DFT results

- Ba2AgAl3 [Cm]: r2SCAN volume 29.3 Å³ per atom
- Hg3GeTe2F6 [P-3m1]: r2SCAN+rVV10 shifted to the HSE06 gap refractive index at long wavelengths 2.33, electronic permittivity 5.41, refractive index at 589 nm 2.50, birefringence at long wavelengths 0.001, birefringence at 589 nm 0.006, Abbe number 9.8